Simulation summary

crystal & space group & theory & remark & bulk modulus [GPa] \\
\hline
Sc2TeN & No. 123 & PET-OMAD-S (machine-learned potential) & - & 107 \\
Nb3Pd & No. 223 & hybrid DFT (HSE06) & - & 203 \\
Au4In3Sb & Cmmm & PET-OMat-S (machine-learned potential) & - & 68 \\
SrPt4Sn & No. 216 & DFT (PBEsol) & - & 158 \\
Zn2SiS4 & No. 122 & SevenNet-0 (machine-learned potential) & - & 40 \\
Ca3PbSe4 & No. 123 & DFT (PBEsol) & - & 53 \\
Pt2NiAg3 & C2/m & PET-OMat-S (machine-learned potential) & - & 150 \\
In5GaAl2Sb8 & No. 8 & PET-OMat-S (machine-learned potential) & doubtful: it relaxed to a cell whose proportions differ from the given one's by over 8% & 50 \\